Simulation summary

MgCd$_2$Zn$_2$Te$_5$ (Imm2, No. 44) (under biaxial strain of +2% in the (001) plane) was studied in DFT-LDA, where its effective mass of electrons equals 0.08 m0. Zn$_3$N$_2$O$_8$ (P2$_1$/c, No. 14) was studied in GGA-PBEsol, where its effective mass of electrons equals 0.40 m0. Within r²SCAN, Zn$_2$SiGeSb$_4$ (Pc, No. 7) is found to have an effective mass of electrons of 0.22 m0. Within r²SCAN, Zn$_6$GaAl$_3$O$_{12}$ (Cm, No. 8) (under biaxial strain of +1% in the (001) plane) is found to have an effective mass of electrons of 0.29 m0. ScGaAl$_2$N$_4$ (Pm, No. 6) (under biaxial strain of -0.8% in the (001) plane) was studied in DFT-LDA, where its effective mass of electrons equals 0.32 m0. Within GGA-PBE, BaSrHf2O6 (P4/mmm) is found to have an effective mass of electrons of 0.49 m0. Within GGA-PBE, ordered Zn$_{0.25}$Cd$_{0.75}$S (P$\bar{4}$3m, No. 215) is found to have an effective mass of electrons of 0.13 m0. Within DFT-LDA, a 2D form of ordered PbS$_{0.5}$Se$_{0.5}$ (remark: doubtful) is found to have an effective mass of electrons of 0.12 m0. SnGe2O6 (C2) was studied in GGA-PBE, where its effective mass of electrons equals 0.40 m0. ordered Hf$_{0.25}$Ti$_{0.75}$O$_2$ (C222, No. 21) (ε_[100] = +2.25%, uniaxial) was studied in revPBE, where its effective mass of electrons equals 0.70 m0. 21R-SiC (+4.5% shear deformation between [11$\bar{2}$0] and [1$\bar{1}$00]) was studied in GFN1-xTB (tight binding), where its effective mass of electrons equals 0.57 m0. Experiment gives unstrained SiC (phase not stated) an electron mass of 0.6 m_e. CdZn$_6$O$_7$ (Imm2, No. 44) (under biaxial strain of +1.6% in the (010) plane) was studied in GGA-PBEsol (remark: doubtful: the gap is so narrow that the bands may be inverted), where its effective mass of electrons equals 0.07 m0. inverse spinel MgGa2O4 (Imma) (+1.5% uniaxial strain along [001]) was studied in GGA-PBE (remark: doubtful: the differences between the cells may be largely numerical noise or rounding), where its effective mass of electrons equals 0.25 m0. Within GGA-PBEsol, Sr$_3$AsCl$_3$ (Pm$\bar{3}$m, No. 221) (using the Sr$_3$PCl$_3$ cell parameters) is found to have an effective mass of electrons of 0.39 m0. Within RPBE, SnGeSiN$_4$ (I2$_1$2$_1$2$_1$, No. 24) is found to have an effective mass of electrons of 0.24 m0. Within GLLB-SC, ordered Hf$_{0.75}$Zr$_{0.25}$S$_2$ (C2/m, No. 12) (remark: doubtful) is found to have an effective mass of electrons of 0.63 m0.